Calculated properties

Task: estimate the DFT (LDA) result for the ε-FeSi (0 0 1) surface (8.8 Å thick film).
Answer: work function Φ 4.61 eV

Task: estimate the DFT-PBE result for the TiSi (0 1 0) surface [Cmmm] (12.6 Å thick film).
Answer: work function Φ 3.58 eV

Task: estimate the DFT-PBEsol result for the TiTaAl₂ (1 1 0) surface [Pmmm] (4.6 Å thick film).
Answer: work function Φ 4.66 eV

Task: estimate the DFT-PBEsol result for the Mn₂RuGe (1 0 0) surface [Ama2] (6.1 Å thick film).
Answer: work function Φ 4.71 eV

Task: estimate the DFT-PBE result for the TaMo (1 0 0) surface [Cmmm] (11.2 Å thick film).
Answer: work function Φ 3.90 eV

Task: estimate the WC result for the Ta₂WRu (1 1 0) surface [P4/mmm] (6.7 Å thick film).
Answer: work function Φ 4.46 eV

Q: What does optB88-vdW give for the β-SrSi₂ (1 0 0) surface (8.8 Å thick film)?
A: The work function Φ is 3.43 eV.

Q: What does DFT-PBE give for the LiNiP (1 0 0) surface [P4/nmm] (7.5 Å thick film)?
A: The work function Φ is 4.34 eV.

Task: estimate the DFT-r2SCAN result for the (001) surface of AuO2 [I41/amd] (7.1 Å film).
Answer: work function Φ 6.61 eV

Task: estimate the DFT-r2SCAN result for Ga replacing Ge (Ga_Ge) in a sheet of SnGeS₂Se₂ (with 25% gallium) (remark: doubtful).
Answer: work function Φ 6.43 eV

Task: estimate the rev-vdW-DF2 result for the 2H-Ag (112̄0) surface (8.8 Å thick film).
Answer: work function Φ 4.47 eV
As measured, Ag (fcc, Fm-3m) has a work function of 4.26 eV.

Task: estimate the DFT-r2SCAN result for the (110) surface of α-WB [I41/amd] (6.6 Å film).
Answer: work function Φ 4.59 eV

Task: estimate the DFT (LDA) result for the W₄Ag (1 1 0) surface [I4/mmm] (4.6 Å thick film).
Answer: work function Φ 4.77 eV

Task: estimate the DFT-r2SCAN result for the Zr₄CP₄ (1 0 0) surface [I4/mmm] (9.2 Å thick film).
Answer: work function Φ 4.38 eV

Q: What does DFT (LDA) give for a (001) film of NiSi (about 11 Å thick)?
A: The work function Φ is 4.43 eV.

Q: What does DFT-r2SCAN give for the SrCaMg₄ (101̄0) surface [P6₃mc] (11.0 Å thick film)?
A: The work function Φ is 2.98 eV.

Q: What does DFT-PBEsol give for a slab cut parallel to the (100) plane of TiIrO₄ (approximately 10 Å in thickness, {110}-oriented in the parent tetragonal frame, sulfur in place of the outermost oxygen)?
A: The work function Φ is 6.19 eV.

Task: estimate the DFT-PBEsol result for the (110) surface of SnGeSb2 [I-42d] (11.5 Å film).
Answer: work function Φ 4.16 eV

Task: estimate the DFT-PBEsol result for the L10 PdAu (1 1 0) surface (12.0 Å thick film).
Answer: work function Φ 5.42 eV

Q: What does DFT (LDA) give for a two-dimensional (2D) nanosheet of MoReS₃Se [Pm] (thickness of 3 layers) (remark: doubtful)?
A: The work function Φ is 4.39 eV.

Q: What does DFT (LDA) give for the CrP (112̄0) surface [P6₃/mmc] (4.5 Å thick film) (remark: doubtful)?
A: The work function Φ is 4.82 eV.

Task: estimate the DFT-PBEsol result for a slab cut parallel to the (001) plane of CrO₂ (about 7 Å thick, with sulfur in place of the outermost oxygen).
Answer: work function Φ 5.35 eV

Task: estimate the DFT-r2SCAN result for the Ba₂N (112̄0) surface [R3̄m] (5.9 Å thick film).
Answer: work function Φ 2.08 eV

Q: What does DFT-r2SCAN give for a slab cut parallel to the (001) plane of YSb (thickness t ≈ 9 Å)?
A: The work function Φ is 3.82 eV.

Q: What does DFT-PBEsol give for a slab cut parallel to the (100) plane of Lu₂Pd₂In (thickness ≈ 8 Å, indices referred to the ordered cell, La substituted for the outermost Lu)?
A: The work function Φ is 2.66 eV.

Q: What does DFT-PBE give for a slab cut parallel to the (111) plane of Al (about 12 Å thick, with tin in place of the outermost aluminum)?
A: The work function Φ is 3.86 eV.

Q: What does DFT-PBE give for the FeCoB₂ (0 1 0) surface [P2₁/m] (9.0 Å thick film)?
A: The work function Φ is 5.06 eV.

Q: What does DFT-PBE give for the TiHfCN (112̄0) surface [R3m] (6.3 Å thick film)?
A: The work function Φ is 3.05 eV.

Task: estimate the DFT (LDA) result for a two-dimensional (2D) nanosheet of TiSnS₄ [C2/m] (1-layer slab).
Answer: work function Φ 6.31 eV

Task: estimate the DFT-PBEsol result for the (001) surface of CoNi2Si6 [Immm] (5.7 Å film).
Answer: work function Φ 5.05 eV

Q: What does DFT (LDA) give for the TiMoN₂ (101̄0) surface [P3̄m1] (7.4 Å thick film)?
A: The work function Φ is 4.68 eV.

Task: estimate the DFT (LDA) result for a slab cut parallel to the (112̄0) plane of Si₃C (about 8 Å thick, with tin in place of the outermost silicon).
Answer: work function Φ 4.30 eV